DFT results

tetragonal Nb₄Au (#87)
functional: PBEsol
elastic constant C33: 246.6 GPa
elastic constant C44: 64.53 GPa
ν_H: 0.357
longitudinal sound speed in the polycrystalline material: 4.957 km s⁻¹
S-wave velocity of the polycrystalline material: 2.340 km s⁻¹
θ_D^el: 302.3 K

tetragonal niobyl phosphate (#129)
functional: HSE06
computed lowest direct bandgap: 5.190 eV

CaYbCo4Ge4 (Cmmm)
functional: SCAN
remark: doubtful: it includes the strain energy of another functional's geometry
formation energy: -0.54 eV/atom

rhombohedral TaNbMo₂C₃ (#160)
functional: PET-MAD-S 1.6 (machine-learned potential)
elastic constant C44: 103.8 GPa
ν_H: 0.303
longitudinal sound speed in the polycrystalline material: 6.340 km s⁻¹
S-wave velocity of the polycrystalline material: 3.372 km s⁻¹
θ_D^el: 492.9 K

Co2ZnSn (Fm-3m), +1.6% biaxial strain in the (110) plane
functional: PBEsol
DOS near E_F (about ±0.2 eV): 0.676 states/eV per atom
avg. Fermi velocity v_F: 2.972 10⁵ m/s
spin polarization near E_F: 31.29 %
highest spin moment of any atom: 0.216 Bohr magnetons
total energy per atom referenced to zero strain: 5.659 meV atom⁻¹
mean in-plane stress σ_∥ (positive = tensile): 4.310 GPa

trigonal GaBNP (#156)
functional: PET-MAD-S 1.6 (machine-learned potential)
V/N: 11.8 A^3/atom

Zr2ZnAl3 (P63/mmc)
functional: PET-OMAD-S (machine-learned potential)
V/N: 17.0 A^3/atom

rhombohedral InGa₂BP₄ (#160), +0.5% (0001) biaxial strain
functional: mTASK
computed E_gap: 0.75 eV

BaSr2NiO4 (C2/c)
functional: SOGGA11
computed E_gap: 0.53 eV

orthorhombic Sr₂Nb₂Se₇ (#36)
functional: PBEsol
formation energy: -1.06 eV/atom

Co4Pd (Immm)
functional: EAM (force field)
V/N: 12.0 A^3/atom

orthorhombic Mn₅Pt (#65)
functional: TM
remark: doubtful: it includes the strain energy of another functional's geometry
formation energy: 0.03 eV/atom

rhombohedral CsAg₂YCl₆ (#148)
functional: r2SCANh+SOC
computed lowest direct bandgap: 4.587 eV

orthorhombic La₂Cu₃Si (#25)
functional: N12
DOS near E_F (about ±0.2 eV): 0.676 states/eV per atom

monoclinic Au₂Al₂SSe₃ (#5)
functional: PBEsol
softest optical mode frequency at q = 0 (negative if unstable): 35.55 1/cm
mean electronic dielectric constant ε_∞: 8.635
directionally averaged long-wavelength refractive index: 2.939

orthorhombic CsRbLi₄F₆ (#65)
functional: PBEsol
bulk modulus B: 48 GPa